- barium ytterbium bismuth oxide (Ba₂YbBiO₆) [R3̄, #148]: r2SCAN+rVV10 density of states within about 0.4 eV of the Fermi energy 1.176 states/eV per atom
- Mg₃RuPd₂Sn₃ intermetallic [P6̄2m, #189], Ge atom occupying a Sn lattice site (GeSn), 1 out of 9: r2SCAN meta-GGA density of states within about 0.4 eV of the Fermi energy 0.401 states/eV per atom